{"compound": "Mo(110), with half a layer of O in threefold hollows (2×1)", "system": "band of the symmetric Mo-O stretch of O bonded to three Mo (mixed with the motion of the slab's own bonds; 8 modes per cell), 1.1 nm² cell", "method": "r²SCAN+rVV10", "remark": "such values missed their lab check in r2SCAN+rVV10", "intensity-weighted centroid of the harmonic frequencies [1/cm]": 600}
{"compound": "single W adatom on W(110) with 25% of the surface-layer atoms replaced by Pb", "method": "r²SCAN+rVV10", "remark": "this method missed its lab check on metal adatoms; the added element's arrangement is assumed; one such structure, met by chance", "adsorption energy vs. the gas-phase atom in the incorporated or restructured geometry [eV]": -9.145}